Computed values

According to r2SCAN+rVV10, trigonal PbCdSeTe (P3m1) has an atomic volume of 33.5 Å³ per atom. At the LAK level, trigonal Ag2IrMg6 (P-3m1) shows an atomic volume of 18.8 Å³ per atom.